{"formula": "orthorhombic Ba2TiSnO6 (barium titanium tin oxide)", "sg": "Amm2, orthorhombic", "case": "neutral Ba interstitial, 30-atom cell, from the pure elements", "xc": "DFT (PBEsol)", "remark": "doubtful: the cell isn't fully relaxed", "E_f [eV]": 8.61}
{"formula": "ScGa4Al3N8", "sg": "Cm", "case": "neutral Al vacancy (site 1 of 3), 32-atom cell, from the pure elements", "xc": "r2SCAN meta-GGA", "remark": "doubtful: the cell, or its vacuum, may be too small for this result", "E_f [eV]": 8.82}